Computed values

| Formula | System | Functional | Remark | Initial-state contribution to the mean oxygen 1s binding-energy shift from the same atoms in the absence of the defect [eV] |
|---|---|---|---|---|
| amorphous InGaZnO4 (cooled at 270 K/ps) | 11 O atoms (those within 4 Å of the defect) at interstitial H (charge -1; as H on metal; nearest metals Ga at 1.5 Å, Zn at 2.5 Å, In at 2.6 Å, Zn at 2.9 Å and In at 3.3 Å) | r²SCAN | not checked against measurements; a learned potential made the glass; usually not the lowest form at this charge; without the cell's charged background, about 0.2 eV higher per unit of positive charge | -0.01 |